Simulation summary

CCSD(T)//ωB97X-D3(BJ) gives the vapor-phase elimination of atomic Cl from CF₂ClCF₂Cl to give CF₂ClCF₂ (parent molecule: 1,2-dichlorotetrafluoroethane) (remark: not checked against measurements) a bond strength (BDE, 0 K) of 3.58 eV.
PBE0-D3(BJ)//ωB97X-D3(BJ) gives the gas-phase dissociation c-C4F7 → c-C4F6 + F (parent molecule: heptafluorocyclobutyl radical) (remark: not checked against measurements) a bond strength (BDE, 0 K) of 2.33 eV.
PBE0-D3(BJ)//ωB97X-D3(BJ) gives the vapor-phase elimination of atomic Br from RuBr₂(CO)₄ to give RuBr(CO)₄ (remark: not checked against measurements) a bond strength (BDE, 0 K) of 2.61 eV.
CCSD(T)//ωB97X-D3(BJ) predicts that the vapor-phase elimination of atomic Cl from AuCl(PH₃) to give Au(PH₃) (remark: not checked against measurements) has a bond strength (BDE, 0 K) of 4.42 eV.
r2SCAN-D4//ωB97X-D3(BJ) predicts that the gas-phase dissociation AlCl3(thf) → AlCl2(thf) + Cl (thf: tetrahydrofuran) (remark: not checked against measurements) has a bond strength (BDE, 0 K) of 5.28 eV.
B2GP-PLYP-D3(BJ)//ωB97X-D3(BJ) gives the gas-phase dissociation MoCp2Cl2 → MoCpCl2 + Cp (remark: not checked against measurements) a bond strength (BDE, 0 K) of 3.13 eV.
r2SCAN-D4//ωB97X-D3(BJ) predicts that the gas-phase dissociation MgI(NH2) → Mg(NH2) + I (remark: not checked against measurements) has a bond strength (BDE, 0 K) of 3.46 eV.
PBE0-D3(BJ)//ωB97X-D3(BJ) gives the gas-phase dissociation BMe2(iPr) → BMe(iPr) + CH3 (remark: not checked against measurements) a bond strength (BDE, 0 K) of 4.28 eV.
r2SCAN-D4//ωB97X-D3(BJ) gives LaCl₃(OH₂)(g) dissociating to LaCl₃(g) and H₂O(g) (remark: not checked against measurements) a bond strength (BDE, 0 K) of 0.97 eV.
B2GP-PLYP-D3(BJ)//ωB97X-D3(BJ) predicts that the gas-phase dissociation CClBr2I → CClBrI + Br (remark: not checked against measurements) has a bond strength (BDE, 0 K) of 2.21 eV.
B2GP-PLYP-D3(BJ)//ωB97X-D3(BJ) predicts that the vapor-phase elimination of atomic H from RuHF₃ to give RuF₃ (remark: not checked against measurements; a ground state's spin is unsure) has a bond strength (BDE, 0 K) of 2.23 eV.
r2SCAN-D4//ωB97X-D3(BJ) gives the vapor-phase elimination of atomic Cl from Se(SiH₃)Cl to give Se(SiH₃) (remark: not checked against measurements) a bond strength (BDE, 0 K) of 2.54 eV.
CCSD(T)//ωB97X-D3(BJ) gives the vapor-phase elimination of atomic O from RuOBr₄ to give RuBr₄ (remark: not checked against measurements; some of this molecule's thresholds have a large triples correction) a bond strength (BDE, 0 K) of 3.53 eV.
ωB97M-V//ωB97X-D3(BJ) predicts that Ni(CO)(N₂)(g) dissociating to Ni(N₂)(g) and CO(g) (remark: not checked against measurements) has a bond strength (BDE, 0 K) of 2.08 eV.
r2SCAN-D4//ωB97X-D3(BJ) predicts that the gas-phase dissociation SiH2Ph → SiHPh + H (remark: not checked against measurements) has a bond strength (BDE, 0 K) of 3.04 eV.
r2SCAN-D4//ωB97X-D3(BJ) gives Ni(CO)₂(NH₃)(g) dissociating to Ni(CO)(NH₃)(g) and CO(g) (remark: not checked against measurements) a bond strength (BDE, 0 K) of 1.56 eV.